Calculated properties

Within r²SCAN, a (010)-oriented film of Cd2HgTe3 (about 14 Å thick ({110} on the underlying cubic axes), with S for the outermost Te) is found to have a CBM depth below vacuum of 4.53 eV.

The (110) surface of Al2PSb [I-42d] (10.3 Å film) was studied in BEEF-vdW, where its CBM depth below vacuum equals 4.60 eV.

The (010) surface of La2ZnTiO6 [P21/c] (11.2 Å film) was studied in HSE, where its CBM depth below vacuum equals 2.00 eV.

The (0001) surface of KCaBr3 [R-3] (14.3 Å film) was studied in WC, where its CBM depth below vacuum equals 3.21 eV.

The (110) surface plane of orthorhombic InGaNAs [Pmc21] (16.4 Å film) was studied in LDA, where its CBM depth below vacuum equals 4.96 eV.

Within GGA-PBEsol, a (001)-oriented film of CdHgTe2 (about 12 Å thick (on the ordered crystal's own axes), with Se for the outermost Te) is found to have a CBM depth below vacuum of 4.26 eV.

The (11-20) surface plane of rhombohedral BeZn4S5 [R3m] (3.7 Å film) was studied in r²SCAN, where its CBM depth below vacuum equals 2.86 eV.

Within HSE, the (11-20) surface plane of wurtzite magnesium sulfide [P63mc] (14.1 Å film) is found to have a CBM depth below vacuum of 2.66 eV.

The (11-20) surface of In2Al2N3P [P3m1] (8.5 Å film) was studied in HSE, where its CBM depth below vacuum equals 3.91 eV.

Within r²SCAN+D3(BJ), a sheet of ZrPtSSe3 [Pm] (1 layer) (remark: doubtful) is found to have a CBM depth below vacuum of 4.83 eV.

A (010)-oriented film of MgCdS2 (about 13 Å thick) was studied in GGA-PBEsol, where its CBM depth below vacuum equals 4.16 eV.

Within HSE, the (11-20) surface plane of rhombohedral SrCaNF [R3m] (9.0 Å film) is found to have a CBM depth below vacuum of 1.54 eV.

Within HSE, the (11-20) surface plane of trigonal K2CuIrH6 [P-3m1] (5.6 Å film) is found to have a CBM depth below vacuum of 1.38 eV.

Within MS0, the (100) surface plane of tetragonal KNaLaNbO5 [P4/nmm] (8.6 Å film) is found to have a CBM depth below vacuum of 0.94 eV.

Within GGA-PBEsol, the (0001) surface plane of 1T-Li2NiO2 (9.9 Å film) is found to have a CBM depth below vacuum of 1.22 eV.

Within HSE, the (100) surface of InAl4As3Sb2 [C2] (18.8 Å film) is found to have a CBM depth below vacuum of 4.18 eV.

A (100)-oriented film of Rb2AuCuTe2 (about 8 Å thick (on the ordered crystal's own axes), with K for the outermost Rb) was studied in PBEsol+SOC, where its CBM depth below vacuum equals 2.52 eV.

Within HSE, the (100) surface plane of tetragonal Li2EuGeS4 [I-42m] (16.2 Å film) is found to have a CBM depth below vacuum of 4.13 eV.

Within MS1, the (010) surface plane of monoclinic NaAlSe2 [C2/c] (8.8 Å film) is found to have a CBM depth below vacuum of 2.57 eV.

The (010) surface plane of monoclinic LaY2ScO6 [Cm] (7.4 Å film) was studied in vdW-DF-C09, where its CBM depth below vacuum equals 1.04 eV.

Within HSE12s, the (11-20) surface plane of trigonal RbCrVCl6 [P312] (12.4 Å film) (remark: doubtful: the result may owe much to the strain of another method's geometry) is found to have a CBM depth below vacuum of 5.10 eV.

The (010) surface plane of monoclinic MgCdTe2 [C2/m] (8.4 Å film) was studied in GGA-PBEsol, where its CBM depth below vacuum equals 4.65 eV.

A (11-20) film of MgLa2HfO6 (about 11 Å thick, with Se for the outermost O) was studied in r²SCAN, where its CBM depth below vacuum equals 4.02 eV.

A free-standing 2D crystal of triclinic AuCoF6 [P-1] (3 layers) was studied in HSE12, where its CBM depth below vacuum equals 7.71 eV.